Relaxed structures from a DFT study of the aqueous cleavage of the Si-O bond of SiH(GeH3)2-OH (a cluster model of SiGe) by HF with H3O⁺; 3 further explicit waters, its parts already together

They can include metastable forms and fragments. Learned potentials proposed many of the starting structures.

The reactants' complex (1 F, 2 Ge, 18 H, 5 O and 1 Si atoms, charge +1, singlet), relaxed in B3LYP-D4 in a continuum of water:
27
pbc="F F F"
Ge 2.577 1.648 -1.654
Si 1.473 -0.351 -0.947
Ge -0.567 -0.748 -2.139
O 1.177 -0.208 0.706
F -2.589 0.06 2.089
O -2.072 -2.114 1.298
O -0.53 1.504 1.588
O -1.109 2.978 -0.415
O 0.517 -2.486 1.987
H 2.94 1.526 -3.148
H 1.682 2.89 -1.477
H 3.874 1.87 -0.848
H 2.379 -1.515 -1.147
H -1.585 0.388 -1.909
H -1.23 -2.07 -1.69
H -0.294 -0.846 -3.655
H 0.989 -1.051 1.201
H -2.364 -0.921 1.721
H -1.129 -2.315 1.546
H -2.097 -2.132 0.326
H 0.176 0.837 1.263
H -1.353 0.97 1.811
H -0.762 2.111 0.785
H -1.43 2.389 -1.12
H -0.293 3.366 -0.774
H 0.674 -2.485 2.946
H 0.945 -3.293 1.657

The products' complex (1 F, 2 Ge, 18 H, 5 O and 1 Si atoms, charge +1, singlet), relaxed in B3LYP-D4 in a continuum of water:
27
pbc="F F F"
Ge -1.207 -1.346 0.948
Si -0.218 -1.903 -1.165
Ge 2.035 -2.704 -1.053
O 1.256 0.389 -0.514
F -1.117 -3.192 -1.705
O -0.465 2.897 1.59
O -2.729 1.249 -1.627
O -0.465 2.255 -0.885
O 1.449 0.97 2.148
H -2.403 -2.287 1.209
H -1.717 0.106 0.996
H -0.192 -1.542 2.092
H -0.436 -0.889 -2.221
H 2.092 -4.21 -1.391
H 2.605 -2.507 0.366
H 2.944 -1.951 -2.046
H 2.095 0.476 -0.993
H -2.648 0.78 -2.474
H -1.295 2.693 2.048
H 0.186 2.23 1.916
H -0.555 2.565 0.095
H 1.467 0.537 0.441
H -2.989 0.564 -0.989
H -1.353 1.848 -1.179
H 0.231 1.503 -0.841
H 1.149 0.212 2.676
H 2.28 1.258 2.559

An intermediate (1 F, 2 Ge, 18 H, 5 O and 1 Si atoms, charge +1, singlet), relaxed in B3LYP-D4 in a continuum of water:
27
pbc="F F F"
Ge 0.296 -0.074 2.221
Si 0.999 1.557 0.618
Ge 0.727 1.325 -1.75
O 2.782 -0.078 0.236
F -0.185 2.756 0.885
O -2.74 1.878 0.247
O -1.107 -1.787 -1.323
O -2.717 -0.648 0.211
O 1.493 -2.38 -0.6
H 0.022 -1.452 1.596
H 1.394 -0.251 3.292
H -0.995 0.393 2.931
H 2.203 2.314 1.023
H -0.771 1.371 -2.119
H 1.409 2.529 -2.44
H 1.335 0.037 -2.332
H 3.306 -0.27 1.029
H -1.879 2.283 0.483
H 2.403 -0.946 -0.045
H -2.671 0.395 0.211
H -2.953 2.227 -0.633
H -0.176 -1.957 -1.034
H -1.037 -1.317 -2.169
H -2.567 -0.957 1.122
H -1.985 -1.085 -0.414
H 1.478 -3.049 0.104
H 1.935 -2.814 -1.348
